formula, symmetry, system, functional, surface energy σ [J/m^2]
ullmannite (NiSbS), -, "(210)-oriented surface, spin polarization neglected", r²SCAN+rVV10, 0.88
AgHg (210) surface, Pmma, -, r²SCAN, 0.58
Ba₃Ir₂Ga (21-30) surface, P6₃/mmc, -, r²SCAN, 0.64
NiBe, Pm-3m, "(110) surface, no spin", GGA-PBE, 2.30
NaCaPd₂P₂ (102) surface, Pmc2₁, -, r²SCAN, 0.85
SrCu₂Ga (10-14) surface, R-3m, -, GGA-PBE, 0.78
BaAgP, P63/mmc, (10-11) surface, r²SCAN, 0.71
Zr₂AlN MAX phase (10-10) surface, -, -, r²SCAN+rVV10, 2.15